Calculated properties

[DFT-HSE06] O vacancy with added NH near the interface of amorphous HfO₂ on amorphous In₂O₃, 2.4 Å into the a-In₂O₃ from interface 1 (remark: one site in one model; a metastable level; the glass itself may hold the carrier; the passivant doesn't stay bonded at the defect; this method missed its lab check): transition level above valence band of amorphous In2O3 (+1/0) = 1.66 eV